Calculated properties

wurtzite AlN (#186), Y–B defect pair (Y_Al–B_Al), charge -1, spin 1/2, about Cs symmetry, nucleus: Al with 4 N at 1.89 to 1.92 Å, 3.13 Å from the atom with the most spin, mean of 2 alike / r2SCAN on HSE06 geometries (remark: the isotropic part lacks core polarization) / isotropic ²⁷Al hyperfine coupling a: 38.4 MHz / axial ²⁷Al hyperfine coupling b (A∥ = a + 2b): 2.02 MHz
alpha-Al2O3 (#167), O–Ge defect pair (O_i–Ge_Al), charge 0, spin 1/2, about C1 symmetry, nucleus: Al with 7 O at 1.85 to 2.15 Å, 1.87 Å from the atom with the most spin / DD-PBE0 on HSE06 geometries (remark: this charge is never the stable one; the isotropic part lacks core polarization) / isotropic ²⁷Al hyperfine coupling a: -32.2 MHz / axial ²⁷Al hyperfine coupling b (A∥ = a + 2b): 0.97 MHz